First-principles data

At the r²SCAN level, a (11-20) slab of rhombohedral Ag4Cu3Al [R3m, No. 160] (7.0 Å film) shows a surface energy of 1.1 J/m².

According to HSE, a (001) slab of monoclinic Fe8Al2Si [C2/m, No. 12] (10.6 Å film) (remark: doubtful: it includes the strain energy of another functional's geometry) has a surface energy of 1.8 J/m².

At the GGA-PBEsol level, a nitrogen substitutional on oxygen in cubic SrCu7O12 [Im-3, No. 204] (1 in 24) shows a density of states N(E) averaged over approximately EF ± 0.4 eV of 0.563 states/eV per atom.

According to LMBJ, trigonal InGaAl4P6 [P3m1, No. 156] has a theoretical widest DOS gap near the Fermi level EF of 1.798 eV and a theoretical gap between the highest occupied and lowest unoccupied levels of 1.798 eV.

According to HISS, a (11-20) slab of trigonal Zr2Pd3NiAl2 [P3m1, No. 156] (6.3 Å film) has an electron work function of 4.3 eV.

At the HSE level, a (001) slab of orthorhombic Al2VO5 [Cmcm, No. 63] (4.8 Å film) shows a theoretical VBM–CBM gap of 2.3 eV.

According to GGA-PBEsol, a neutral Pd vacancy (next to 8 Pd and 4 Pt) in RhPtPd6 [P4/mmm] (32-atom cell) has a density of states N(E) averaged over approximately EF ± 0.4 eV of 1.651 states/eV per atom.

According to r²SCAN, a (010) slab of monoclinic CdGePAs [Cc, No. 9] (16.5 Å film) has a surface energy of 0.7 J/m².

According to HSE, a (110) slab of cubic K3CrH6 [Fm-3m, No. 225] (8.9 Å film) has a magnetic moment of 0.3 μ_B/atom.

At the HSE level, BaMnAs2O8 [C2/m] (remark: not the ground state) shows a theoretical VBM–CBM gap of 3.2 eV.

According to r²SCAN, a neutral Sn interstitial in Ag2CdSnS2Se2 [C2] (32-atom cell, from the pure elements) has a formation energy E_f of 1.4 eV.

At the r²SCAN level, triclinic ordered Sn3Te1.5Se0.5S2 [P1, No. 1] (remark: doubtful: it includes the strain energy of another functional's geometry) shows a formation energy referenced to the C2/m phases of Sn3Te2S2 and Sn3Se2S2 of 3.645 meV/atom.